Simulation summary

monoclinic Ac(OH)2I (P21/m, #11) by r2SCAN+rVV10 => electron density of states mass 0.62 m_e, effective density of conduction states at 300 K 1.2e+19 per cm³, distance to the next conduction band 0.17 eV, hole mass 1.4 m_e, hole density of states mass 2.4 m_e, effective density of valence states at 300 K 9.2e+19 per cm³
tetragonal Ba8Sb5I (I-4, #82) by r2SCAN+rVV10 => electron density of states mass 0.78 m_e, effective density of conduction states at 300 K 1.7e+19 per cm³, distance to the next conduction band 0.02 eV, hole mass 0.71 m_e, hole density of states mass 1.3 m_e, effective density of valence states at 300 K 3.8e+19 per cm³
orthorhombic K2CrCl5·H2O (Pnma, #62) by r2SCAN+U => energy above hull 0.0 meV/atom, density 2.33 g/cm³
C19H17BrO2 (P21) by r2SCAN+rVV10 => nearest neighbours (C–H) 1.08 Å, nearest neighbours (C–O) 1.21 Å, nearest neighbours (C–C) 1.35 Å, nearest neighbours (C–Br) 1.90 Å
Ca2TeI2 (R-3m) by r2SCAN+rVV10 shifted to the HSE06 gap => onset of direct absorption at 1 per μm 4.20 eV, computed onset above band gap 0.78 eV, onset of direct absorption at 10 per μm 4.20 eV, direct absorption at 589 nm 0.00 per μm, efficiency of an ideal solar cell 0.5 μm thick by direct absorption 0.0 %
tetragonal ordered Ba0.5Sr0.5In (P4/mmm, #123) by DFT-r2SCAN => field gradient Vzz (Ba) -4.11 ×10²¹ V/m², field gradient's asymmetry (Ba) 0.00, quadrupole coupling size (Ba) 23.5 MHz, highest NQR line (Ba) 11.7 MHz, field gradient Vzz (Sr) 2.46 ×10²¹ V/m², field gradient's asymmetry (Sr) 0.00
monoclinic Cs4SnGeS6 (Cm, #8) by r2SCAN+rVV10 => mean Bader basin volume (Cs) 39.4 Å³, mean Bader basin volume (Sn) 18.9 Å³, mean Bader basin volume (Ge) 13.4 Å³, mean Bader basin volume (S) 37.1 Å³
tetragonal Ni5Cu2Sb (I4/mmm, #139) by DFT-r2SCAN => electrons per atom (filled shells, Ni 3d) 9.0, band centre from the Fermi level (filled shells, Ni 3d) -1.77 eV, electrons per atom (filled shells, Cu 3d) 9.7, band centre from the Fermi level (filled shells, Cu 3d) -2.92 eV, electrons per atom (filled shells, Sb 5s) 1.6, band centre from the Fermi level (filled shells, Sb 5s) -11.09 eV
tetragonal Sr3MgZn2 (P4/mmm, #123) by DFT-r2SCAN => states at the Fermi level 0.71 per eV per atom
tetragonal Cu4Au3Al4 (I4/mmm, #139) by DFT-r2SCAN => reflectance (450 nm) 58 %, reflectance (550 nm) 60 %, reflectance (633 nm) 67 %, reflectance (650 nm) 69 %
hexagonal CaScMg6 (P-6m2, #187) by DFT-r2SCAN => reflectance (450 nm) 66 %, reflectance (550 nm) 65 %, reflectance (633 nm) 65 %, reflectance (650 nm) 66 %
tetragonal LaScB12 (P4/mmm, #123) by DFT-r2SCAN => interband ε2 (3 eV) 9.3, interband ε2 (5 eV) 9.1